With DFT (r2SCAN), we obtain for MgCu2Zn in Fm-3m a Bader volume averaged over Mg sites of 5.3 Å3, a Bader volume averaged over Cu sites of 16.9 Å3 and a Bader volume averaged over Zn sites of 15.0 Å3.

Calculations on CsNa3Sr4Cl12 in Im-3 with r2SCAN+rVV10 yield a Bader volume averaged over Cs sites of 38.5 Å3, a Bader volume averaged over Na sites of 10.6 Å3, a Bader volume averaged over Sr sites of 18.4 Å3 and a Bader volume averaged over Cl sites of 37.6 Å3.

Calculations on MgPtCu2 in I-4m2 with DFT (r2SCAN) yield an Im ε_inter at ħω = 0.5 eV of 10, an Im ε_inter at ħω = 0.75 eV of 24, an Im ε_inter at ħω = 1 eV of 38, an Im ε_inter at ħω = 1.25 eV of 26, an Im ε_inter at ħω = 1.5 eV of 18 and an Im ε_inter at ħω = 2 eV of 16.

Calculations on Ti6InSb in Amm2 with DFT (r2SCAN) yield an ωp of 1.55 eV, an rms band velocity at the Fermi level of 1.71 ×10⁵ m/s, a ρλ of 37.4 ×10⁻¹⁶ Ω m², an ωp,min of 1.14 eV, a highest plasma frequency ωp in any direction of 1.80 eV and a product of bulk resistivity and mean free path (ρ0λ) along the optimal axis of 27.7 ×10⁻¹⁶ Ω m².

Calculations on C9H13NO6S in P21 with r2SCAN+rVV10 yield an elastic shear modulus of 7.3 GPa, a tensile modulus of 19.6 GPa, a Poisson's ratio σ of 0.35, a density of 1.59 g/cm³, an inverse volume compressibility of 20.8 GPa and a Ranganathan–Ostoja-Starzewski anisotropy index of 4.3.

Calculations on Ba2Au7In in P-4m2 with DFT (r2SCAN) yield a bare Drude plasma energy of 4.20 eV, a lowest bare plasma energy over all polarisations of 3.83 eV, a quasi-static Q_LSPR (−ε1/ε2) at 633 nm of 0.74, a solar-weighted absorptance of an optically thick sample of 38 %, a visible light transmittance of a 10 nm film of 40 % and a bandwidth of hyperbolic dispersion of 0.00 eV.

Calculations on Ca4Mg3Au in P4/mmm with DFT (r2SCAN) yield an E_form of -0.26 eV per atom.

With DFT (r2SCAN), we obtain for Pd7Te3 in C2/m a density of states at the Fermi level of 0.58 per eV per atom.